Simulation summary

PdPtSi$_{2}$ [Pmc2$_{1}$] by DFT (PBEsol) => DOS within ~0.2 eV of E$_{F}$ 0.239 states/eV per atom
tetragonal lead titanate, +1.5% (100) biaxial strain, out-of-plane dimension fixed by DFT (PBEsol) => ⟨d$_{NN}$⟩ 1.996 Å, shortest Ti–X distance (X in the first shell) 1.760 Å, longest Ti–neighbour distance in the first coordination sphere 2.001 Å
ZB gallium arsenide by DFT (PBEsol) => B$_{0}$ 69 GPa [observed: bulk modulus = 75.5 GPa (zincblende, 300 K)]
ordered Ge$_{1.5}$Si$_{0.5}$C [P6$_{3}$/mmc] by DFT (PBEsol) => formation enthalpy 0.84 eV/atom
NaLi$_{2}$As [Fm$\bar{3}$m] by SCAN => B$_{0}$ 34 GPa
Sb$_{2}$SeTe$_{2}$, isolated sheet, -0.8% in-plane biaxial strain by DFT (PBEsol) (remark: doubtful) => CBM depth below vacuum 4.02 eV
SnGe3Se4 [Pm], -1.5% uniaxial strain along [010] by rev-vdW-DF2 => longest Ge–neighbour distance in the first coordination sphere 2.620 Å, mean lateral strain ε$_{lat}$ 0.621 %
indium monoselenide (InSe), isolated sheet, -1% in-plane biaxial strain by hybrid DFT (HSE06) => calculated min. direct gap 2.413 eV
NiPt$_{2}$TiSi$_{4}$ [Pm], +0.8% isotropic strain within the (010) plane by DFT (PBE) => longest Ni–neighbour distance in the first coordination sphere 2.933 Å, (010) out-of-plane strain -1.108 %
Ti$_{2}$InCsO$_{6}$ [I$\bar{4}$2m], under 4 GPa pressure by DFT (PBE) => mean atomic volume 12.2 Å3/atom
Fe4PbGe6 [I-42m] by DFT (PBE) => mean atomic volume 15.9 Å3/atom
CSi2 [P3m1] by DFT (r2SCAN) => mass density 3.084 g/cm³, ⟨d$_{NN}$⟩ 2.045 Å, lattice parameter a 2.862 Å, lattice parameter c 20.69 Å, average distance from the C site to its 4 nearest neighbors 1.757 Å
CoBa$_{2}$Se$_{2}$O$_{6}$Cl$_{2}$ [Pnnm], uniaxial strain ε = -1.5% along [010] by MACE-MPA-0 (machine-learned potential) => elastic strain energy 0.598 meV atom⁻¹, stress along the uniaxial loading direction (positive for tension) -0.674 GPa
calcium nitride hydride (Ca$_{2}$NH) [P$\bar{3}$m1], under +3% shear between [11$\bar{2}$0] and [1$\bar{1}$00] by PW91 (remark: without LO-TO splitting) => highest Γ-point phonon frequency 752 1/cm
Ti$_{2}$CN [P4/mmm], under 6 GPa pressure by SevenNet-0 (machine-learned potential) => mean atomic volume 9.6 Å3/atom
Zr$_{5}$SiN$_{8}$ [F$\bar{4}$3m] by DFT (PBE) (remark: without LO-TO splitting) => highest Γ-point phonon frequency 784 1/cm
Bi2SSeTe, sheet, +0.75% biaxial strain in its plane by DFT (r2SCAN) => frequency of the lowest Γ-point optical mode (negative values denote imaginary frequencies) 39.37 1/cm
Cu$_{6}$Na$_{3}$K$_{3}$As$_{4}$ [Cm], -2.25% isotropic strain within the (001) plane by DFT (PBEsol) => lattice parameter a 13.49 Å, lattice parameter b 5.330 Å, lattice parameter c 9.650 Å, mass density 4.237 g/cm³, ⟨d$_{NN}$⟩ 2.665 Å, shortest Na–X distance (X in the first shell) 3.090 Å
NbTaLi$_{2}$O$_{6}$ [Pmm2] by DFT (PBE) => θ$_{D}$ from elastic constants 502.6 K
Rb$_{2}$TeCl$_{3}$I$_{3}$ [R3m] by HSE06@PBE => calculated band gap 2.45 eV
barium iron niobate (Ba$_{2}$FeNbO$_{6}$) [P4/mmm], -3% isotropic strain within the (001) plane by DFT (PBEsol) (remark: not the ground state) => DOS within ~0.2 eV of E$_{F}$ 0.214 states/eV per atom, electron spin polarization in an energy window around E$_{F}$ -48.20 %, largest on-site spin moment 3.126 μ_B, elastic strain energy 24.70 meV atom⁻¹, mean in-plane stress σ$_{∥}$ (positive = tensile) -10.60 GPa
ZrSeTe [R3m] by rev-vdW-DF2 => mean atomic volume 28.2 Å3/atom
GaInSeTe [P$\bar{6}$m2], uniaxial strain ε = +3.6% along [11$\bar{2}$0] by SevenNet-0+D3(BJ) (machine-learned potential) => mean atomic volume 29.9 Å3/atom
open-framework silicon (Si24) [Cmcm] by DFT (PBE) => polycrystalline P-wave velocity 8.154 km s⁻¹, v$_{t}$ (polycrystal) 4.738 km s⁻¹, θ$_{D}$ from elastic constants 558.7 K [observed: Si (Fd-3m): longitudinal speed of sound = 9.2 km/s, transverse speed of sound = 5.4 km/s, Debye temperature = 640 K]